DFT results

Q: What does HSE06 give for a Si dangling bond (backed by three Si) near the interface of SiO2 on Si(001) (0.8 Å into the Si from interface 2) (remark: one site in one model)?
A: The net magnetic moment (spin only) in charge state -1 is 0.00 μ_B, the d_min of the Si atom (bond to Si, q = -1) is 2.352 Å and the IAO charge on the silicon atom (q = -1) is -0.30 e.

Q: What does HSE06 give for a Ge vacancy (V_Ge) near the interface of a coherent Si₀.₇₅Ge₀.₂₅ film on Si(001) (4.9 Å into the Si0.75Ge0.25 from interface 1, at a site bonded to 1 Ge + 3 Si) (remark: one site in one model)?
A: The net magnetic moment (spin only) in charge state 0 is 0.00 μ_B and the shortest Si-Si distance across the vacancy in charge state 0 is 2.96 Å.

Q: What does HSE06 give for a C3≡Si• dangling bond near the SiO₂/4H-SiC polar-face interfaces, model 3 (0.7 Å into the 4H-SiC from interface 1, the Si face, (0001), of 4H-SiC against SiO2) (remark: one site in one model)?
A: The net magnetic moment (spin only) in charge state -1 is 0.00 μ_B, the d_min of the Si atom (bond to C, q = -1) is 1.998 Å and the IAO charge on the silicon atom (q = -1) is 0.25 e.

Task: estimate the HSE06 result for a silicon dangling bond with three silicon neighbors after hydrogen addition, close to the interface of Al₂O₃ with Si(001) (0.9 Å into the Si from interface 1, the upper (001) face of Si against Al2O3) (remark: one site in one model).
Answer: net magnetic moment (spin only) in charge state 0 0.00 μ_B

Q: What does HSE06 give for Os_Mo point defect in suspended monolayer 2H-MoS₂ (remark: such sites, shapes and spins missed their lab check)?
A: The total spin magnetization for charge state 0 is 0.0 μ_B, the shortest Os–S interatomic distance at charge 0 is 2.31 Å, the Bader charge of the Os atom in charge state 0 is 0.62 e, the total spin magnetization for charge state -1 is 1 μ_B, the shortest Os–S interatomic distance at charge -1 is 2.31 Å and the Bader charge of the Os atom in charge state -1 is 0.64 e.

Task: estimate the HSE06 result for oxygen vacancy near the a-Al₂O₃/a-SiO₂ interface (5.2 Å into the amorphous Al2O3 from interface 1, at a site bonded to 4 Al) (remark: one site in one model).
Answer: net magnetic moment (spin only) in charge state +2 0.00 μ_B and shortest Al-Al distance across the vacancy in charge state +2 3.17 Å

Task: estimate the HSE06 result for an adatom of O on free-standing monolayer 1T-ZrSe2 (remark: the same atoms are lower as another defect; such sites, shapes and spins missed their lab check).
Answer: total spin magnetization for charge state +2 0.0 μ_B, shortest O–Se interatomic distance at charge +2 1.97 Å, Bader charge of the O atom in charge state +2 -1.16 e, shortest O–Se interatomic distance at charge 0 1.66 Å, height of oxygen above the surface atomic plane of the 2D layer (charge state 0) 1.58 Å and Bader charge of the O atom in charge state 0 -0.96 e

Q: What does HSE06 give for an O vacancy with 2 neighboring O replaced by 2 N, near the a-Al₂O₃/a-InGaZnO₄ interface (1.5 Å into the amorphous InGaZnO4 from interface 1) (remark: one site in one model)?
A: The net magnetic moment (spin only) in charge state 0 is 0.00 μ_B.

Q: What does HSE06 give for an N vacancy with added Cl near the interface of SiO2 on Si3N4 (1.1 Å into the amorphous SiO2 from interface 1) (remark: one site in one model)?
A: The net magnetic moment (spin only) in charge state 0 is 0.00 μ_B, the d_min of the Cl atom (bond to Si, q = 0) is 2.127 Å and the IAO charge on the chlorine atom (q = 0) is -0.09 e.

Q: What does HSE06 give for S-site I in free-standing 1T-HfS₂ single layer (remark: such sites, shapes and spins missed their lab check)?
A: The total spin magnetization for charge state +1 is 0.0 μ_B, the shortest I–Hf interatomic distance at charge +1 is 3.04 Å and the Bader charge of the I atom in charge state +1 is -0.55 e.

Task: estimate the HSE06 result for an O vacancy with added NH near the interface of amorphous HfO2 on amorphous In2O3 (2.4 Å into the amorphous In2O3 from interface 1) (remark: one site in one model; the passivant doesn't stay bonded at the defect; its depth differs with its charge).
Answer: net magnetic moment (spin only) in charge state +3 1 μ_B and largest local magnetic moment by Hirshfeld analysis, on N, charge state +3 0.58 μ_B

Task: estimate the HSE06 result for nitrogen vacancy near the SiO₂/GaN(11̄00) interface (1.8 Å into the GaN from interface 2, at a site bonded to 4 Ga) (remark: one site in one model).
Answer: net magnetic moment (spin only) in charge state -1 0.00 μ_B and shortest Ga-Ga distance across the vacancy in charge state -1 2.55 Å

Task: estimate the HSE06 result for the oxygen vacancy (V_O) after addition of H and F, in the interfacial region of amorphous SiO₂ on amorphous InGaZnO₄ (model 2) (3.2 Å into the amorphous InGaZnO4 from interface 1) (remark: one site in one model).
Answer: net magnetic moment (spin only) in charge state +2 0.00 μ_B

Task: estimate the HSE06 result for H interstitial near the m-HfO₂(001)/a-SiO₂ interface (6.3 Å into the amorphous SiO2 from interface 1, bonded to 1 O at charge +1, bonded to 1 Si at charge -1) (remark: one site in one model; its depth differs with its charge).
Answer: net magnetic moment (spin only) in charge state -1 0.00 μ_B, d_min of the H atom (bond to Si, q = -1) 1.484 Å and IAO charge on the hydrogen atom (q = -1) -0.20 e

Q: What does r²SCAN give for an added tin atom in amorphous SiOₓ at x = 1.5 (charge +1, mean over cells' lowest sites) (remark: the glass is a bond-switching model)?
A: The net magnetic moment (spin) is 1 μ_B.

Q: What does HSE06 give for an O vacancy near the interface of amorphous Al2O3 on amorphous InGaZn4O7 (5.0 Å into the amorphous InGaZn4O7 from interface 2, at a site bonded to 1 Ga + 3 In + 1 Zn) (remark: one site in one model)?
A: The net magnetic moment (spin only) in charge state +2 is 0.00 μ_B and the shortest Ga-In distance across the vacancy in charge state +2 is 3.00 Å.